First-principles data

4H-silicon carbide [P6₃mc, #186], v_Si–Fᵢ, 4H host, nearly Cs-symmetric S = 1/2 center at the silicon k site, net charge -2 by HSE06 hybrid DFT -> summed spin population Σρ(C) 0.92 electrons, summed spin population Σρ(F) 0.04 electrons, summed spin population Σρ(Si) 0.04 electrons
rhombohedral yttrium oxyfluoride, Bᵢ center by DD-RSH-CAM (remark: a lower state may be missing; a charge may not be stable; the host's gap may be too wide; this method missed its lab check) -> charge-state transition level (0/-1) referenced to the VBM 6.30 eV, charge-state transition level (0/-1) under the CBM 2.22 eV, charge-state transition level (-1/-2) referenced to the VBM 6.38 eV, charge-state transition level (-1/-2) under the CBM 2.14 eV
amorphous In-Ga-Zn-O (In:Ga:Zn = 2:1:2), O atom (neighbours Zn at 1.87 Å (which has 4 O), Zn at 1.91 Å (4 O), In at 2.03 Å (5 O); 3.4 Å from the defect) at an O vacancy holding one H (charge -1; as H on metal; the missing O was bonded to 2 In and 2 Zn; nearest metals Zn at 2.0 Å, In at 2.1 Å, In at 2.3 Å, Zn at 2.4 Å and Ga at 2.7 Å) by LAK ΔSCF on r²SCAN geometries (remark: not checked against measurements; a learned potential made the glass; it may ionize in a larger cell; metals trap two of the electrons, and in HSE06 such forms are almost never as stable as charge +1; without the cell's charged background, about 0.2 eV higher per unit of positive charge) -> O 1s BE shift vs. mean O BE of the defect-free film -0.63 eV
the aqueous cleavage of the Si-O bond of Si(OH)2F-OH by HF2⁻, 3 further explicit waters, etchant at 1 mol/L, associative path by DLPNO-CCSD(T)/CBS//B3LYP-D4 plus ωB97M-V/SMD solvation (remark: this method missed its lab check) -> relative Gibbs energy of the post-reaction complex (25 °C, separated reactants as zero) -19.1 kJ/mol
gaseous PH2(vinyl)⁺, doublet, cation of: vinylphosphine by ωB97X-D3(BJ) -> distance between the central P atom and a coordinating H atom 1.401 Å, distance between the central P atom and a coordinating C atom 1.730 Å, carbon–phosphorus–hydrogen angle 113 degrees, angle subtended at P by two H atoms 111 degrees
the reaction Ru(EtCp)(dmpd)(g) + 28 H2O(g) → Ru(s) + 14 CO2(g) + 38 H2(g), dmpd: 2,4-dimethylpentadienyl by ωB97M-V with measured sublimation enthalpies (remark: this method missed its lab check) -> enthalpy change of the reaction at 298 K 12.31 eV
CsCl-type RuAl(110) with one surface Al vacancy per cell, surface unit cell of area 101 Å² by r2SCAN meta-GGA (remark: not checked against measurements) -> share of surface-reflected electrons that conserve k∥ 0.58, electron interband reflection coefficient 0.39
polar orthorhombic (Pca21) HfO2 with Ta on 12.5% of the cation sites and N on 6.25% of the anion sites, stress-free, one quasi-random Hf28Ta4O60N4 cell, single domain, axis 1 the long one and 3 along the polarization as counted from fluorite by DFT-LDA (remark: not checked against measurements) -> elastic stiffness constant C11 440 GPa, elastic stiffness constant C22 429 GPa, elastic stiffness constant C33 423 GPa, elastic stiffness constant C23 148 GPa, elastic stiffness constant C13 139 GPa, elastic stiffness constant C12 173 GPa
gaseous TeH(SMe), name: hydrido(methanethiolato)tellurium by ωB97M-V without VV10//ωB97X-D3(BJ) (remark: not checked against measurements) -> isotropic static electronic polarizability 11.5 Å³
underdense amorphous InGaZnO₄ of density 5.24 g/cm³, Zn atom (bonded to 4 O at 1.96 to 2.08 Å), pristine structure from quench run 2 by LAK on r²SCAN geometries (remark: such values missed their lab check; a learned potential made the glass) -> ⁶⁷Zn quadrupole coupling C_Q (eQV_zz/h) 26.2 MHz
the gas-phase ion-pair formation e⁻ + AlMe2(CF3) → AlMe2⁺ + CF3⁻ + e⁻ by PBE0-D3(BJ)//ωB97X-D3(BJ) (remark: not checked against measurements) -> thermochemical onset at 0 K 8.01 eV
the gas-phase reaction HN(CH3)2 + Si(NH2)(OSiH3)3 → NH3 + Si(OSiH3)3(N(CH3)2), second reactant: a molecular model of an amino group on oxide; surface modeled: silicon oxynitride by ωB97X-D3(BJ) -> distance between the newly bonded H and N atoms in the first product 1.01 Å, H–N Mayer bond order in the first product (new bond) 1.00, Si–N internuclear separation for the new bond in the second-listed product 1.69 Å, Mayer bond order of the new Si-N bond in the second product 1.21, Hirshfeld charge of the reaction-site Si atom in the second product 0.57 e
cleavage of adsorbed CH₃CHCH₃ into adsorbed CH₃CCH₃ and one H adatom on the Si-terminated (021) face of TiSi₂ in the C49 structure (lattice constants ordered a < c < b) by harmonic transition-state theory on optB88-vdW//rev-vdW-DF2 (remark: the same calculation in rev-vdW-DF2 missed its lab check on barriers; the saddle has no imaginary mode on a rigid slab) -> lg(k_fwd/s⁻¹) at 200 °C 2.6, lg(k_fwd/s⁻¹) at 300 °C 4.3, lg(k_fwd/s⁻¹) at 400 °C 5.5, log10 kb (s⁻¹ per site, unit coverages) at 300 °C 8.9
(101)-oriented α-cristobalite SiO₂ with a single-silanol surface concentration of 4.9 × 10¹⁴ cm⁻², C atom (in a molecule with no bond to the surface; bonded to H and 2 C) of intact adsorbed 2,2,6,6-tetramethyl-3,5-heptanedione (enol), at a coverage of 0.61/nm² by PBEsol ΔSCF on r²SCAN+rVV10 geometries (remark: not checked against measurements) -> core-level C 1s binding-energy shift (relative to C bonded to H and 2 C in gaseous Hthd) 0.44 eV
bare (100)-oriented silicon surface with asymmetric dimers in a primitive (2×2) pattern, C atom (bonded to 3 F and C; one of 2 alike) of intact adsorbed hexafluoroacetylacetone (enol), at a coverage of 0.85/nm² by PBEsol ΔSCF on r²SCAN+rVV10 geometries (remark: its lab check passed, but had no case like this; less sure, as electrons probably drifted into a level that the hole pulls down) -> C 1s binding energy (referenced to the vacuum level of the adsorbate-free surface, calibrated to one measured line) 296.96 eV
SiH2(NHtBu)2 adsorbed on fluorinated monoclinic ZrO2(-111), with 18.0 F per nm², not dissociated, surface concentration 0.75E14 cm-2 by r²SCAN+rVV10 (remark: the surface is metastable, as it has a lower form; a bond of the surface opens) -> distortion energy of the surface on adsorption 0.34 eV, adsorbate strain energy (distortion/interaction analysis) 0.32 eV, adsorbate-surface interaction energy E_int at the adsorbed geometry -1.75 eV, nonlocal correlation contribution to the adsorption energy (dispersion) -0.64 eV